Simulation summary

formula; space group; system; functional; result
GeO6SnZn2; R3; +1% isotropic strain within the (0001) plane; rigid-ion Morse (force field); "strain energy E_s 2.635 meV/atom; average in-plane stress (tensile positive) 4.002 GPa"
Li3NbS4; P-43m; +2.25% isotropic strain within the (001) plane; PBE; "strain energy E_s 2.626 meV/atom; average in-plane stress (tensile positive) 0.616 GPa"
GePb2Si5; Cmm2; ε = +1.6% along [001], all other strain components zero; PET-OMat-S (machine-learned potential); "strain energy E_s 1.486 meV/atom; uniaxial stress (tension positive) 1.215 GPa"
MoTe4Ti; P4/mmm; -1.5% isotropic strain within the (001) plane; SevenNet-0 (machine-learned potential); "strain energy E_s 5.388 meV/atom; average in-plane stress (tensile positive) -2.295 GPa"